compound  case  theory  remark  net Ru gain per ALD cycle at a substrate temperature of 400 °C [atoms/nm²]
thermal ALD of Ru on Ru(0001) from Ru(hfac)2(CO)2, then O2, then NH3  doses: 10 Pa for 2 s then 100 Pa for 10 s then 100 Pa for 10 s, with 5 s purges, hfac: hexafluoroacetylacetonate  a mean-field microkinetic model on RPBE//rev-vdW-DF2 (worse than guessing on published processes)  this model missed its lab check; the model has no sink for the precursor's carbon, so any that stays limits growth; etching; that may be false, as this functional puts deposition too far uphill; etching may be this functional's error  -1.2